Simulation summary

1. 4H-SiC [P6_3mc], Hf substitutional on Si (Hf_Si), 4H phase, silicon k position, uncharged: DFT-HSE06 (remark: from a small supercell, whose images affect the defect strongly) smallest eigenvalue of the on-site force-constant matrix of Hf 24.9 eV/Å², intermediate principal value of the onsite force-constant tensor Φ_ii of the hafnium atom 30.4 eV/Å², on-site spring constant k_max of hafnium in the direction of greatest stiffness 30.4 eV/Å²
2. zinc-blende AlAs [F-43m], Hf on Al's site, charge +1: DFT-HSE06 isotropic on-site force constant of Hf 14.1 eV/Å²
3. InP, Hf substitutional on In (Hf_In), in the q = +1 charge state: DFT-HSE06 isotropic on-site force constant of Hf 14.2 eV/Å²